Calculated properties

DFT (r2SCAN) gives interstitial Na in 3C-SiC (F-43m) (charge +1) a distance from Na to C (the 4 nearest C) of 1.99 Å, a stretching force constant between Na and C (the 4 nearest C) of 12.1 eV/Å², a distance from Na to Si (the 6 nearest Si) of 2.32 Å and a stretching force constant between Na and Si (the 6 nearest Si) of 7.6 eV/Å².